Crystal; System; Method; Remark; Result
water-induced splitting of the Si–N linkage of Si(NH2)2F-NHSiH3 (a molecular model of silicon nitride) in aqueous media; associative route in pure H₂O, 3 explicit waters in addition to the reactants; ωB97M-V/SMD//B3LYP-D4; this method missed its lab check; "Gibbs energy of the reactant complex relative to the separated reactants (25 °C) 17.6 kJ/mol; Gibbs energy of the first transition state relative to the separated reactants (Si-O forms, 25 °C) 41.8 kJ/mol; Gibbs energy of the first intermediate relative to the separated reactants (adduct, 25 °C) 40.2 kJ/mol; Gibbs energy of the second transition state relative to the separated reactants (3 H transfers, 25 °C) 64.3 kJ/mol; Gibbs energy of the second intermediate relative to the separated reactants (adduct, 25 °C) -25.5 kJ/mol; Gibbs energy of the third transition state relative to the separated reactants (H transfer, 25 °C) 29.8 kJ/mol"
aqueous Si–C bond cleavage by H2O, assisted by NH3, in the low-k organosilicate model cluster SiF3-CH3; extra explicit waters: 3, etchant: 1 M, mechanism: associative; ωB97M-V/SMD//B3LYP-D4; this method missed its lab check; "Gibbs energy of the reactant complex relative to the separated reactants (25 °C) 30.0 kJ/mol; Gibbs energy of the first transition state relative to the separated reactants (Si-O forms and H transfer, 25 °C) 35.8 kJ/mol; Gibbs energy of the intermediate relative to the separated reactants (adduct, 25 °C) -12.7 kJ/mol; Gibbs energy of the second transition state relative to the separated reactants (Si-O forms, Si-C breaks and H transfer, 25 °C) 131.3 kJ/mol; Gibbs energy of the product complex relative to the separated reactants (25 °C) -114.2 kJ/mol"
aqueous cleavage of the Si-O bond of SiH-O at a corner of the cage Si4O6, whose other corners bear H (a cluster model of hydrogen silsesquioxane) by HF; extra explicit waters: 3, etchant: 1 M, mechanism: associative; PBE0-D3(BJ)/SMD//B3LYP-D4; this method missed its lab check; "Gibbs energy of the reactant complex relative to the separated reactants (25 °C) 30.1 kJ/mol; Gibbs energy of the first transition state relative to the separated reactants (Si-F forms and H transfer, 25 °C) 39.1 kJ/mol; Gibbs energy of the intermediate relative to the separated reactants (adduct, 25 °C) 24.9 kJ/mol; Gibbs energy of the product complex relative to the separated reactants (25 °C) -54.6 kJ/mol"
the aqueous cleavage of the Si-Si bond of SiH2(OH)-SiH2OH (a cluster model of silicon) by F⁻; 3 further explicit waters, etchant at 1 mol/L, associative path; PBE0-D3(BJ)/SMD//B3LYP-D4; this method missed its lab check; "Gibbs energy of the reactant complex relative to the separated reactants (25 °C) 5.7 kJ/mol; Gibbs energy of the first transition state relative to the separated reactants (Si-F forms, 25 °C) 34.7 kJ/mol; Gibbs energy of the first intermediate relative to the separated reactants (adduct, 25 °C) 27.3 kJ/mol; Gibbs energy of the second transition state relative to the separated reactants (Si-Si breaks, 25 °C) 67.4 kJ/mol; Gibbs energy of the second intermediate relative to the separated reactants (with the bond broken and a new group on the center, 25 °C) 55.5 kJ/mol; Gibbs energy of the product complex relative to the separated reactants (25 °C) -77.4 kJ/mol"
peracetic acid oxidation of the Ge–Ge bond of the Ge model cluster Ge(GeH3)2(OH)–GeH3 in water; one-step oxidation, [etchant] = 1 M, 3 extra explicit H2O; ωB97M-V/SMD//B3LYP-D4; this method missed its lab check; "Gibbs energy of the reactant complex relative to the separated reactants (25 °C) 16.1 kJ/mol; Gibbs energy of the product complex relative to the separated reactants (25 °C) -359.1 kJ/mol"
HF-facilitated water attack on cluster-modeled SiO2 (Si(OH)2F-OSi(OH)3) with Si-O bond rupture in an aqueous medium; extra explicit waters: 3, etchant: 1 M, mechanism: associative; ωB97M-V/SMD//B3LYP-D4; this method missed its lab check; "Gibbs energy of the reactant complex relative to the separated reactants (25 °C) 17.0 kJ/mol; Gibbs energy of the intermediate relative to the separated reactants (adduct, 25 °C) 43.2 kJ/mol; Gibbs energy of the second transition state relative to the separated reactants (Si-O breaks and 3 H transfers, 25 °C) 78.7 kJ/mol; Gibbs energy of the product complex relative to the separated reactants (25 °C) 29.0 kJ/mol"
water-induced Zr–O bond scission in aqueous Zr(OH)3-OZr(OH)3 (a molecular model of ZrO2); hydrolytic cleavage in neat water with 3 additional explicit waters; ωB97M-V/SMD//B3LYP-D4; "this method missed its lab check; includes the metal's uptake of water; the metal may hold too few waters; forms with a further bridge, which can be much lower, were left out"; "Gibbs energy of the reactant complex relative to the separated reactants (25 °C) -67.2 kJ/mol; Gibbs energy of the transition state relative to the separated reactants (Zr-O breaks, 25 °C) -12.7 kJ/mol; Gibbs energy of the product complex relative to the separated reactants (25 °C) -14.3 kJ/mol"
Si-Si bond oxidation by H2O2 in water (silicon cluster model SiH(SiH3)2-SiH3); multistep oxidation in 1 M etchant with 3 extra explicit solvent waters; ωB97M-V/C-PCM//B3LYP-D4; this method missed its lab check; "Gibbs energy of the reactant complex relative to the separated reactants (25 °C) 31.8 kJ/mol; Gibbs energy of the intermediate relative to the separated reactants (with the bond whole, 25 °C) 113.5 kJ/mol; Gibbs energy of the second transition state relative to the separated reactants (Si-O forms, Si-Si breaks, O-O breaks and H transfer, 25 °C) 139.4 kJ/mol; Gibbs energy of the product complex relative to the separated reactants (25 °C) -448.1 kJ/mol"
the aqueous cleavage of the Si-O bond of Si(OH)3-OTi(OH)3 (a cluster model of a silicate of Ti) by HF2⁻; 3 further explicit waters, etchant at 1 mol/L, associative path; r²SCAN-D4/SMD//B3LYP-D4; "this method missed its lab check; includes the metal's uptake of water; the metal may hold too few waters; forms with a further bridge, which can be much lower, were left out"; "Gibbs energy of the reactant complex relative to the separated reactants (25 °C) -17.7 kJ/mol; Gibbs energy of the first transition state relative to the separated reactants (Si-F forms and H transfer, 25 °C) 31.0 kJ/mol; Gibbs energy of the intermediate relative to the separated reactants (adduct, 25 °C) 8.4 kJ/mol; Gibbs energy of the second transition state relative to the separated reactants (Si-O breaks, 25 °C) 26.9 kJ/mol; Gibbs energy of the product complex relative to the separated reactants (25 °C) -9.0 kJ/mol"
aqueous-phase Si–O bond scission in the SiO2 model cluster Si(OSiH3)2(OH)-OSiH3 by H2O with the assistance of F⁻; extra explicit waters: 3, etchant: 1 M, mechanism: associative; ωB97M-V/SMD//B3LYP-D4; this method missed its lab check; "Gibbs energy of the reactant complex relative to the separated reactants (25 °C) 20.8 kJ/mol; Gibbs energy of the first transition state relative to the separated reactants (Si-O forms, 25 °C) 55.5 kJ/mol; Gibbs energy of the first intermediate relative to the separated reactants (adduct, 25 °C) 51.0 kJ/mol; Gibbs energy of the second transition state relative to the separated reactants (2 H transfers, 25 °C) 70.1 kJ/mol; Gibbs energy of the second intermediate relative to the separated reactants (adduct, 25 °C) 59.2 kJ/mol; Gibbs energy of the third intermediate relative to the separated reactants (adduct, 25 °C) 62.4 kJ/mol"
HF attack on a GeH2(OH)-SGeH3 cluster representing GeS2 with Ge–S bond rupture in aqueous medium; extra explicit waters: 3, etchant: 1 M, mechanism: associative; ωB97M-V/SMD//B3LYP-D4; this method missed its lab check; "Gibbs energy of the reactant complex relative to the separated reactants (25 °C) 24.4 kJ/mol; Gibbs energy of the first transition state relative to the separated reactants (Ge-F forms and 2 H transfers, 25 °C) 57.9 kJ/mol; Gibbs energy of the intermediate relative to the separated reactants (adduct, 25 °C) 55.9 kJ/mol; Gibbs energy of the second transition state relative to the separated reactants (Ge-S breaks and H transfer, 25 °C) 72.0 kJ/mol; Gibbs energy of the product complex relative to the separated reactants (25 °C) 32.9 kJ/mol"
the aqueous cleavage of the Si-O bond of Si(OSiH3)2(OH)-OSiH3 (a cluster model of SiO2) by HF2⁻; 3 further explicit waters, etchant at 1 mol/L, associative path; DLPNO-CCSD(T)/CBS//B3LYP-D4 plus ωB97M-V/SMD solvation; this method missed its lab check; "Gibbs energy of the reactant complex relative to the separated reactants (25 °C) 23.9 kJ/mol; Gibbs energy of the first transition state relative to the separated reactants (Si-F forms and 2 H transfers, 25 °C) 58.2 kJ/mol; Gibbs energy of the first intermediate relative to the separated reactants (adduct, 25 °C) 38.3 kJ/mol; Gibbs energy of the second transition state relative to the separated reactants (H transfer, 25 °C) 47.1 kJ/mol; Gibbs energy of the second intermediate relative to the separated reactants (adduct, 25 °C) 43.6 kJ/mol; Gibbs energy of the third transition state relative to the separated reactants (Si-O breaks, 25 °C) 52.6 kJ/mol"
oxidation of the In–As bond in the InAs cluster model In(OH)2(H2O)-AsH2 by H2O2 in aqueous solution; multistep oxidation in 1 M etchant with 3 extra explicit solvent waters; ωB97M-V/SMD//B3LYP-D4; "this method missed its lab check; includes the metal's uptake of water; the metal may hold too few waters"; "Gibbs energy of the reactant complex relative to the separated reactants (25 °C) -8.7 kJ/mol; Gibbs energy of the first intermediate relative to the separated reactants (with the bond whole and no new group other than water on the metal after the oxidant has split, 25 °C) -243.7 kJ/mol; Gibbs energy of the second transition state relative to the separated reactants (2 H transfers, 25 °C) -237.7 kJ/mol; Gibbs energy of the second intermediate relative to the separated reactants (with the bond whole and no new group other than water on the metal after the oxidant has split, 25 °C) -264.8 kJ/mol; Gibbs energy of the third transition state relative to the separated reactants (In-As breaks, 25 °C) -242.5 kJ/mol; Gibbs energy of the product complex relative to the separated reactants (25 °C) -278.8 kJ/mol"
aqueous cleavage of the Si-P bond of SiH2(OH)-PH2 (a cluster model of phosphorus-doped silicon) by OH⁻; extra explicit waters: 3, etchant: 1 M, mechanism: associative; PBE0-D3(BJ)/SMD//B3LYP-D4; this method missed its lab check; "Gibbs energy of the reactant complex relative to the separated reactants (25 °C) -12.7 kJ/mol; Gibbs energy of the first transition state relative to the separated reactants (Si-O forms, 25 °C) 45.2 kJ/mol; Gibbs energy of the first intermediate relative to the separated reactants (adduct, 25 °C) 5.9 kJ/mol; Gibbs energy of the second transition state relative to the separated reactants (Si-P breaks, 25 °C) 12.2 kJ/mol; Gibbs energy of the second intermediate relative to the separated reactants (with the bond broken and a new group on the center, 25 °C) -24.4 kJ/mol; Gibbs energy of the third transition state relative to the separated reactants (H transfer, 25 °C) -18.1 kJ/mol"
aqueous cleavage of the Si-O bond of Si(CH3)3-OSi(OH)3 (a cluster model of a silylated oxide or low-k film) by water (helped by H2PO4⁻); adduct-free direct pathway, 1 M etchant, 3 added explicit waters; LC-ωPBE-D3(BJ)/SMD//B3LYP-D4; this method missed its lab check; "Gibbs energy of the reactant complex relative to the separated reactants (25 °C) -0.4 kJ/mol; Gibbs energy of the transition state relative to the separated reactants (Si-O forms, Si-O breaks and 4 H transfers, 25 °C) 105.9 kJ/mol; Gibbs energy of the product complex relative to the separated reactants (25 °C) 12.3 kJ/mol"
the aqueous cleavage of the Ge-Ge bond of GeH(SiH3)2-GeH3 (a cluster model of SiGe) by HF; 3 further explicit waters, etchant at 1 mol/L, direct path with no adduct; LC-ωPBE-D3(BJ)/SMD//B3LYP-D4; this method missed its lab check; "Gibbs energy of the reactant complex relative to the separated reactants (25 °C) 26.6 kJ/mol; Gibbs energy of the transition state relative to the separated reactants (Ge-F forms, Ge-Ge breaks and 4 H transfers, 25 °C) 181.6 kJ/mol; Gibbs energy of the product complex relative to the separated reactants (25 °C) 44.7 kJ/mol"
H3PO4-assisted hydrolysis of the Si–F bond in Si(OSiH3)3–F (a cluster model of fluorinated SiO2) in aqueous solution; extra explicit waters: 3, etchant: 1 M, mechanism: associative; LC-ωPBE-D3(BJ)/SMD//B3LYP-D4; this method missed its lab check; "Gibbs energy of the reactant complex relative to the separated reactants (25 °C) 31.7 kJ/mol; Gibbs energy of the first transition state relative to the separated reactants (Si-O forms, 25 °C) 57.3 kJ/mol; Gibbs energy of the first intermediate relative to the separated reactants (adduct, 25 °C) 48.8 kJ/mol; Gibbs energy of the third transition state relative to the separated reactants (Si-F breaks and H transfer, 25 °C) 67.7 kJ/mol; Gibbs energy of the product complex relative to the separated reactants (25 °C) 34.0 kJ/mol"
reaction in water of the NH2O⁻ anion with the silicon nitride model compound SiF3-N(SiH3)2 to break the Si–N bond; extra explicit waters: 3, etchant: 1 M, mechanism: associative; LC-ωPBE-D3(BJ)/SMD//B3LYP-D4; this method missed its lab check; "Gibbs energy of the reactant complex relative to the separated reactants (25 °C) 280.6 kJ/mol; Gibbs energy of the first intermediate relative to the separated reactants (adduct, 25 °C) -30.9 kJ/mol; Gibbs energy of the second transition state relative to the separated reactants (Si-O forms and H transfer, 25 °C) -19.2 kJ/mol; Gibbs energy of the second intermediate relative to the separated reactants (adduct, 25 °C) -73.9 kJ/mol; Gibbs energy of the third transition state relative to the separated reactants (Si-N breaks, 25 °C) -49.7 kJ/mol; Gibbs energy of the third intermediate relative to the separated reactants (adduct, 25 °C) -89.2 kJ/mol"
cleavage of the Si–Si bond in the Si cluster model SiH2F-SiH3 by aqueous F⁻; extra explicit waters: 3, etchant: 1 M, mechanism: associative; ωB97M-V/SMD//B3LYP-D4; this method missed its lab check; "Gibbs energy of the reactant complex relative to the separated reactants (25 °C) 24.8 kJ/mol; Gibbs energy of the first intermediate relative to the separated reactants (adduct, 25 °C) -2.3 kJ/mol; Gibbs energy of the second transition state relative to the separated reactants (Si-Si breaks, 25 °C) 54.3 kJ/mol; Gibbs energy of the second intermediate relative to the separated reactants (with the bond broken and a new group on the center, 25 °C) 46.6 kJ/mol; Gibbs energy of the third intermediate relative to the separated reactants (with the bond broken and a new group on the center, 25 °C) 43.1 kJ/mol; Gibbs energy of the fourth transition state relative to the separated reactants (2 H transfers, 25 °C) 48.4 kJ/mol"
Si-Si bond oxidation by H2SO5 in water (silicon cluster model Si(SiH3)F2-SiH3); 1 mol dm⁻³ preassociated etchant, 3 further water molecules treated explicitly, oxidation in more than one elementary step; ωB97M-V/C-PCM//B3LYP-D4; "this method missed its lab check; a structure keeps a stray imaginary mode"; Gibbs energy of the reactant complex relative to the separated reactants (25 °C) 29.1 kJ/mol
Sn–O bond cleavage in Sn(OH)3-OSn(OH)3 (SnO2 cluster model) by acetic acid in aqueous solution; 1 M etchant, 3 more waters treated explicitly, bond from the metal to the incoming group forms first; LC-ωPBE-D3(BJ)/SMD//B3LYP-D4; "this method missed its lab check; includes the metal's uptake of water; the metal may hold too few waters; forms with a further bridge, which can be much lower, were left out"; "Gibbs energy of the reactant complex relative to the separated reactants (25 °C) -42.8 kJ/mol; Gibbs energy of the first transition state relative to the separated reactants (Sn-O forms, 25 °C) -31.6 kJ/mol; Gibbs energy of the intermediate relative to the separated reactants (with the bond whole and a new group other than water on the metal, 25 °C) -86.5 kJ/mol; Gibbs energy of the second transition state relative to the separated reactants (Sn-O forms and Sn-O breaks, 25 °C) -30.8 kJ/mol; Gibbs energy of the product complex relative to the separated reactants (25 °C) -61.8 kJ/mol"
aqueous cleavage of the Si-O bond of Si(OH)3-OAl(OH)3⁻ (a cluster model of a silicate of Al) by OH⁻; extra explicit waters: 3, etchant: 1 M, mechanism: associative; ωB97M-V/SMD//B3LYP-D4; "this method missed its lab check; continuum solvation is poor at so high a charge; includes the metal's uptake of water; the metal may hold too few waters; forms with a further bridge, which can be much lower, were left out"; "Gibbs energy of the reactant complex relative to the separated reactants (25 °C) 2.3 kJ/mol; Gibbs energy of the first transition state relative to the separated reactants (Si-O forms, 25 °C) 56.3 kJ/mol; Gibbs energy of the first intermediate relative to the separated reactants (adduct, 25 °C) 44.0 kJ/mol; Gibbs energy of the second intermediate relative to the separated reactants (adduct, 25 °C) 74.5 kJ/mol; Gibbs energy of the product complex relative to the separated reactants (25 °C) 17.9 kJ/mol"
aqueous cleavage of the Sn-O bond of Sn(OH)3-OZn(OH)(H2O)2 (a cluster model of an oxide of In, Ga, Zn or Sn, such as IGZO or ITO) by HF with H3O⁺; 1 M pre-complexed etchant, +3 explicit H2O, new metal-ligand bond forms first; PBE0-D3(BJ)/SMD//B3LYP-D4; "this method missed its lab check; includes the metal's uptake of water; the metal may hold too few waters; forms with a further bridge, which can be much lower, were left out"; "Gibbs energy of the reactant complex relative to the separated reactants (25 °C) -124.6 kJ/mol; Gibbs energy of the first transition state relative to the separated reactants (Sn-F forms, 25 °C) -106.0 kJ/mol; Gibbs energy of the first intermediate relative to the separated reactants (with the bond whole and a new group other than water on the metal, 25 °C) -161.5 kJ/mol; Gibbs energy of the second transition state relative to the separated reactants (2 H transfers, 25 °C) -130.0 kJ/mol; Gibbs energy of the second intermediate relative to the separated reactants (with the bond whole and a new group other than water on the metal, 25 °C) -129.9 kJ/mol; Gibbs energy of the product complex relative to the separated reactants (25 °C) -145.3 kJ/mol"
aqueous-phase scission of the silicon–oxygen bond in Si(OSiH3)(OH)2-OSiH3 (a molecular model for SiO2) by the NH2O⁻ ion; extra explicit waters: 3, etchant: 1 M, mechanism: associative; ωB97M-V/SMD//B3LYP-D4; this method missed its lab check; "Gibbs energy of the reactant complex relative to the separated reactants (25 °C) -29.3 kJ/mol; Gibbs energy of the first transition state relative to the separated reactants (Si-O forms, 25 °C) 22.1 kJ/mol; Gibbs energy of the intermediate relative to the separated reactants (adduct, 25 °C) -7.5 kJ/mol; Gibbs energy of the second transition state relative to the separated reactants (Si-O breaks, 25 °C) 28.8 kJ/mol; Gibbs energy of the product complex relative to the separated reactants (25 °C) -10.6 kJ/mol"